Calculated properties

[PBEsol ΔSCF on r2SCAN+rVV10 geometries] ZrO2(-111) (monoclinic, hydroxylated, bridging OH at 4.5 nm⁻²), surface Zr atom (bonded to 6 O, and to N of the adsorbate; 1.8 Å below the adsorbate-free surface's top heavy atom) beside intact adsorbed aniline, coverage 0.75 per nm² (remark: its lab check passed, but had no case like this; its calibration, in a metal, may not carry over; a bond of the surface opens; less sure for a transition metal in a compound): BE(Zr 3d5/2) relative to E_vac of the surface prior to adsorption (single-line experimental calibration) = 185.75 eV